formula & space group & case & functional & remark & result \\
\hline
PF$_3$ adsorbed on the Rh(100) surface & - & - & detailed balance with unit sticking on r2SCAN+rVV10//rev-vdW-DF2 & the same calculation in rev-vdW-DF2 missed its lab check on binding energies & log10 of the desorption rate constant in s⁻¹ (200 °C) -7.2; log10 of the desorption rate constant in s⁻¹ (300 °C) -3.1; log10 of the desorption rate constant in s⁻¹ (400 °C) -0.3 \\
a 3-atom Sn cluster on θ-TaN(0001), with a full layer of NH in the places of the next N & - & lowest form found, unreacted with the surface & PBEsol & the same calculation in r2SCAN+rVV10 missed its lab check; the program warned about an electronic state; an idealized termination & binding energy per atom against free atoms (positive if bound) 2.40 eV \\
amorphous gallium zinc oxide with an atomic Ga:Zn ratio of 2:1 & - & Ga atom (bonded to 4 O at 1.83 to 1.85 Å), quenched, defect-free, sample ID 8 & r2SCAN with semicore states & such values missed their lab check; a learned potential made the glass & quadrupole coupling C_Q of ⁷¹Ga 11.5 MHz \\
NbSi$_2$ & P6$_2$22, No. 180 & Ta incorporated on the Si sublattice & r²SCAN & not checked against measurements & solution energy (against bulk Ta and bulk Si) 1.98 eV \\
subsurface interstitial H under the Cu(110) surface & - & 1.8 H atoms/nm², most stable site 2.15 to 4.3 Å deep & RPBE on rescaled rev-vdW-DF2 geometries & - & absorption energy (H taken from gaseous ½ H2, negative if exothermic) 0.61 eV \\
clean GaP(110) surface & - & reaction Te (adatom) + P (top layer) → Te (top layer) + P (adatom) (an adatom's exchange into the top layer), cell cross-section 1.25 nm² parallel to the surface & transition-state theory on rev-vdW-DF2//r2SCAN+rVV10 & not checked against measurements & log10 of the rate constant of crossing the barrier in s⁻¹ (400 °C) 6.2; log10 of the rate constant of crossing the barrier in s⁻¹ (550 °C) 7.4; log10 of the rate constant of crossing the barrier in s⁻¹ (700 °C) 8.3 \\
bare Ta(110) & - & C atom (in C8H13Pt; bonded to 3 H and Pt, and to 2 Ta of the surface) of reacted Pt(MeCp)Me3 (split into C8H13Pt (on Ta) and CH3 (on Ta)), coverage 0.81 per nm² & r2SCAN+rVV10 & other products may be lower & shortest bond length C-H 1.10 Å; longest bond length C-H 1.19 Å; bond length C-Pt 2.16 Å; shortest bond length C-Ta (to the surface) 2.46 Å; longest bond length C-Ta (to the surface) 2.68 Å; height above the adsorbate-free surface's top heavy atom 2.1 Å \\
otherwise H-covered diamond(110) & - & reaction H(g) + CH3* → CH2* + H2(g) (abstraction by a radical) at a surface C atom, a neighbouring C bears H, 1.07 nm² cell & ωB97M-V//r2SCAN+rVV10 with a CCSD(T) cluster correction & not checked against measurements & adsorption energy before reaction (negative if bound) 0.02 eV; reaction energy (from the separated reactants to the separated products) -0.42 eV; reaction energy (from the separated reactants to the adsorbed products, before desorption) -0.49 eV; desorption energy of the gaseous product 0.07 eV \\